formula, symmetry, method, remark, formation energy [eV per atom]
In4GaN5, "Imm2, No. 44", HSE06, -, -0.01
LaFe2PN, Cmcm, r2SCAN, -, -0.69
LaNiBi, "F-43m, No. 216", BLYP, -, -0.72
Ga2Al2SbP3, "Pm, No. 6", PBEsol, -, -0.34
CoNiAu2Sn8, "I4/mmm, No. 139", HSE06, -, -0.02
Hf4PtPd, P4/mmm, PBEsol, -, -0.63
Ba3MoO6, "R-3, No. 148", PBEsol, -, -2.66
MgTiN2, R-3m, MACE-MPA-0 (machine-learned potential), -, -1.38
Rh2P2SeS, "P21, No. 4", AM05, doubtful: it includes the strain energy of another functional's geometry, -0.72
Cu3PtZn, "C2/c, No. 15", r²SCAN-L, doubtful: it includes the strain energy of another functional's geometry, -0.18
NbMo2Se6, Cm, rev-vdW-DF2, doubtful: it includes the strain energy of another functional's geometry, -0.74
Li2IrSi3, P63/mmc, HSE06, doubtful: it includes the strain energy of another functional's geometry, -0.53
Pb6STe5, "P-3m1, No. 164", optPBE-vdW, doubtful: it includes the strain energy of another functional's geometry, -0.46
Ca2PN3, "Cmce, No. 64", LDA, doubtful: it includes the strain energy of another functional's geometry, -1.51
RuNiSi, "Pnma, No. 62", PBEsol, -, -0.58
AsS2, "P21, No. 4", PET-OMat-S+D3(BJ) (machine-learned potential), -, -0.20
CaLaPdAu, "F-43m, No. 216", r2SCAN, -, -0.80
CrMo3C2, "Fmm2, No. 42", PBEsol, -, 0.14
In2CrAlO6, "R3, No. 146", LDA, -, -2.27
Pd2Cu7Al2Sn, "Imm2, No. 44", HSE06, doubtful: it includes the strain energy of another functional's geometry, -0.32
Ti2V2Ir, "I4/mmm, No. 139", PBEsol, -, -0.45
LaYAu2Ge2, Imm2, PBEsol, -, -0.87
YPt2In, P21/m, MS-B86bl, doubtful: it includes the strain energy of another functional's geometry, -0.94
GaAlSSe2, "Cc, No. 9", PBEsol+D3(BJ), doubtful: it includes the strain energy of another functional's geometry, -0.75
HfZrSe6, P-1, rev-vdW-DF2, doubtful: it includes the strain energy of another functional's geometry, -1.05
Zr8C2SO, "C2/m, No. 12", HSE06, -, -1.10
Fe2PdMn6, C2/m, r2SCAN, not the ground state; doubtful, 0.04
Pt7Cu5, "P4mm, No. 99", AM05, doubtful: it includes the strain energy of another functional's geometry, -0.06
CuAu5Ag2In6Sn2, "Fmm2, No. 42", PET-MAD-S 1.6 (machine-learned potential), -, -0.09
Co2Ag2CuRu, "C2/m, No. 12", r²SCAN+rVV10, doubtful: it includes the strain energy of another functional's geometry, 0.38
MgNi2In4, "R-3m, No. 166", r²SCAN+rVV10, -, -0.13
PdAu8, I4/mmm, HSE06, doubtful: it includes the strain energy of another functional's geometry, -0.06